Compound, Space group, Theory, Remark, Result, experimental value
monoclinic Zr(CN2)2, C2/c, r2SCAN+rVV10, -, calculated lowest direct bandgap 2.70 eV, -
rhombohedral Pb2TeI2, R-3m, HSE06, -, calculated lowest direct bandgap 1.99 eV, -
Cs3NbO4, I-42m, HSE06, -, calculated lowest direct bandgap 4.94 eV, -
FeO2, Ima2, HSE06, -, calculated lowest direct bandgap 1.77 eV, -
monoclinic PdZrCl6, C2/m, HSE06, -, calculated lowest direct bandgap 2.65 eV, -
CsCuF4, C2/c, HSE06, -, calculated lowest direct bandgap 3.31 eV, -
PbUO2F4, P-3m1, HSE06, -, calculated lowest direct bandgap 1.85 eV, -
orthorhombic K2Te3, Immm, HSE06, -, calculated lowest direct bandgap 1.32 eV, -
tetragonal CuGa3P2S2, P-4m2, HSE06, -, calculated lowest direct bandgap 1.92 eV, -
orthorhombic SnWO4, -, HSE06, -, calculated lowest direct bandgap 2.14 eV, "SnWO4 (β (cubic), P213): band gap 2.7 eV (direct, approximate)"
tetragonal NaScS2, I41/amd, HSE06, -, calculated lowest direct bandgap 2.50 eV, -
KBr, Pm-3m, HSE06, -, calculated lowest direct bandgap 5.63 eV, "KBr (rock salt, Fm-3m): band gap 7.4 eV (mostly low-temperature values)"
trigonal Sm2O2S, P-3m1, HSE06, 4f levels left out, calculated lowest direct bandgap 4.42 eV, -
monoclinic Sb2O2(SO4), C2/c, HSE06, -, calculated lowest direct bandgap 5.17 eV, -
AgYS2, I41md, HSE06, -, calculated lowest direct bandgap 3.15 eV, -
In2Se3, P-3m1, HSE06+D3, -, calculated lowest direct bandgap 1.17 eV; density 6.28 g cm⁻³; signed distance to the hull of all other phases (positive above) 9 meV/atom, "In2Se3 (phase not stated): smallest direct gap 1.42 eV (direct), density 5.67 g/cm³ (300 K)"